DFT results

Formula; Symmetry; Case; Method; Result
Ca2SrPBi; P4/mmm; -; GGA-PBE; mean atomic volume 32.6 Å³/atom
Sn3Ge3Si4; Imm2; +3.6% biaxial strain in the (100) plane; GFN1-xTB (tight binding); mean atomic volume 26.4 Å³/atom
Mg2CdZn3O6; P3m1; -; HSE06@PBE; calculated bandgap 1.85 eV
Ga3AlN2P2; Cmm2; -; GGA-PBE; mean atomic volume 16.0 Å³/atom